Sr₄In₂S₅ (space group R3̄m, rhombohedral) by HSE06 → computed VBM–CBM gap 1.52 eV
HoScS₃ (space group Pnma, orthorhombic), (100) face by r2SCAN → surface energy per unit area 0.87 J/m^2
BaTe₃ (space group P4̄2₁m, tetragonal) by r2SCANh → formation energy -1.10 eV per atom
ordered Cd₀.₅Zn₀.₅Se (space group P4̄m2, tetragonal) by r2SCAN → formation energy -0.79 eV per atom